zinc-blende InP (space group F-43m), P on In's site next to S on P's site, charge +1, C3v symmetry, atom: the defect's P, with 3 P as neighbours by DFT-r2SCAN (remark: further local modes may be missing) => on-site force constant (stiffest axis, with all other atoms held) 9.86 eV/Å², on-site force constant (middle axis, with all other atoms held) 9.86 eV/Å², on-site force constant (softest axis, with all other atoms held) 7.84 eV/Å²
a-InGaO (In:Ga = 1:5), Ga atom (neighbours O at 1.82, 1.91, 1.91, 1.95 and 1.96 Å; nearest metal Ga at 2.87 Å), defect-free, quenched sample 5 by HSE06 ΔSCF on r2SCAN geometries (remark: not checked against measurements; a learned potential made the glass) => core-level Ga 2p binding-energy shift (relative to its element's mean in the defect-free film) -0.41 eV
Si(111), with one OH on each top Si atom, reaction O-H* + Ti(NMe2)4 → O-Ti(NMe2)3* + HNMe2 (first ligand exchange), 1.15 nm² cell by r2SCAN+rVV10 => zero-point correction to the adsorption energy before reaction 0.00 eV, zero-point correction to the reaction energy (from the separated reactants to the separated products) 0.04 eV
HfO2 (space group Pca2_1), Mg–La defect pair (Mg_{Hf}–La_{Hf}), charge 0, spin 1/2, about C1 symmetry, nucleus: O with 2 Hf at 2.03 Å and 1 La at 2.37 Å, 2.54 Å from the atom with the most spin by r2SCAN on HSE06 geometries (remark: the electron may be partly the host's own) => net spin on the atom (in its Voronoi cell) 0.103 electrons
β-Si3N4, O–Ge defect pair (O_{N}–Ge_{Si}), in its lowest form at each charge by DFT-r2SCAN (remark: not checked against measurements) => relaxation volume (charge +1, Fermi level at the valence band top) 2.9 Å³, relaxation volume (charge +1, Fermi level at the conduction band bottom) 5.2 Å³, slope of the formation energy with tensile biaxial strain in the (001) plane (charge +1, Fermi level at the valence band top) -69 meV/%, slope of the formation energy with tensile strain under uniaxial stress along [100] (charge +1, Fermi level at the valence band top, minimum over orientations) -28 meV/%, slope of the formation energy with tensile strain under uniaxial stress along [100] (charge +1, Fermi level at the valence band top, maximum over orientations) -10 meV/%
bilayer CaI2 at 0° twist with the stacking sequence AbC AbC, sites lettered from the bottom, anions in capitals by optB86b-vdW (remark: not checked against measurements) => valence band maximum relative to the vacuum above -6.739 eV, conduction band minimum relative to the vacuum above -3.034 eV
gaseous Ru(CO)2(tBu-dad), name: dicarbonyl(1,4-di-tert-butyl-1,4-diazabutadiene)ruthenium by binary-encounter-Bethe (BEB) theory on Hartree-Fock orbitals with an ωB97M-V threshold (remark: not checked against measurements; a ground state's spin is unsure) => total electron-impact ionization cross section at 50 eV 35.3 Å², total electron-impact ionization cross section at 70 eV 38.2 Å², total electron-impact ionization cross section at 100 eV 37.9 Å², total electron-impact ionization cross section at 200 eV 30.9 Å², total electron-impact ionization cross section at 500 eV 18.5 Å², total electron-impact ionization cross section at 1000 eV 11.3 Å²
gaseous CoH(CO)2, name: dicarbonylhydridocobalt by B2GP-PLYP-D3(BJ)//ωB97X-D3(BJ) (remark: not checked against measurements; this method's vertical and adiabatic electronic energies are in an impossible order, so at least one is poor) => vertical electron affinity 0.71 eV
Ca-Si co-doped h-BN-like AlN (16.7% Ca, 16.7% Si of cation sites), constrained to be planar, clamped to the wurtzite phase's (0001) plane at +3% biaxial strain, one quasi-random Al32Ca8Si8N48 cell by r2SCAN+rVV10 (remark: not checked against measurements) => energy relative to the wurtzite film 312.3 meV per formula unit
Ga2O3 with an amorphous structure, O atom (bonded to 3 Ga; 2.79 Å from the defect) at an O vacancy holding one H (charge +1; as H on metal; the missing O was bonded to 3 Ga; nearest metals Ga at 1.9 Å, Ga at 1.9 Å, Ga at 2.2 Å, Ga at 3.2 Å and Ga at 3.4 Å) by LAK on r2SCAN geometries (remark: such values missed their lab check; a learned potential made the glass) => quadrupole coupling C_Q of ¹⁷O 5.63 MHz
a-InZnO (In:Zn = 1:1), In atom (bonded to 4 O; to 5 O without the defect; 2.51 Å from the defect) at an O vacancy (charge +2; the missing O was bonded to 4 In; nearest metals In at 1.7 Å, In at 2.5 Å, In at 2.7 Å, In at 2.7 Å and Zn at 3.5 Å) by DFT-r2SCAN (remark: not checked against measurements; a learned potential made the glass; the structure isn't a minimum in HSE06; without the cell's charged background, about 0.2 eV higher per unit of positive charge; with the core hole its sign may differ) => initial-state In 1s binding-energy shift (relative to its element's mean in the defect-free film) 0.51 eV, initial-state In 1s binding-energy shift (relative to the same atom without the defect) 0.04 eV
amorphous-phase La2Si2O7, one triplet O2 molecule, at one cell's bottleneck, in a ring of 4 La and 4 O atoms, centred 1.38 Å from the nearest atom of the undisturbed glass, closest contact O to O 2.40 Å, at the transition state by r2SCAN+rVV10 (remark: a learned potential made the glass; bonds of the glass change; the search can miss sites where the gas takes an electron or reacts) => Bader charge of the molecule -0.23 e, share of the free molecule's spin that stays on it 0.88, bond length in the molecule 1.250 Å, largest displacement of an atom of the glass 1.23 Å, strain energy of the glass 1.18 eV